eta-AuSn4 (001) (Ccce, No. 68) (thickness t = 9.8 Å) was studied in r2SCAN meta-GGA, where its work function equals 4.43 eV.

ordered In0.75Ga0.25Bi (001) (I-42m, No. 121) (thickness t = 14.7 Å) was studied in DFT (PBEsol), where its work function equals 4.27 eV.

Within DFT (PBEsol), the (001) surface of TaNb2C3 (I4/mmm) (13.4 Å film) is found to have a work function of 3.63 eV.

Within DFT (PBE), PdNiSi2 (001) (P21/m, No. 11) (thickness t = 5.9 Å) is found to have a work function of 4.57 eV.

Within rev-vdW-DF2, a sheet of Fe6SSe5 (Pm) (2 layers) (remark: doubtful) is found to have a work function of 4.69 eV.

Within DFT (PBEsol), the (111) surface of AuSn2 (Fm-3m) (3.9 Å film) is found to have a work function of 4.25 eV.

Within DFT (PBEsol), Sb on the Ge site (Sb_Ge) in a sheet of ordered Si0.5Ge0.5SSe (16.7% Sb doping) (remark: doubtful: the k-mesh, or the interpolation on it, may be too coarse) is found to have a work function of 5.50 eV.

Within AM05, CoGe (110) (Pm-3m, No. 221) (thickness t = 6.1 Å) is found to have a work function of 4.54 eV.

TiAu3 (100) (I4/mmm, No. 139) (thickness t = 8.5 Å) was studied in revPBE, where its work function equals 4.58 eV.

An atomically thin sheet of Tl3As5O9 (P31m, No. 157) (2 monolayers) was studied in rev-vdW-DF2 (remark: doubtful), where its work function equals 7.52 eV.

A (110) film of FePt (about 8 Å thick, with Ni for the outermost Fe) was studied in vdW-DF-cx, where its work function equals 5.01 eV.

The (010) surface of PdNi3Si4 (P21/m) (5.1 Å film) was studied in r2SCAN meta-GGA, where its work function equals 4.61 eV.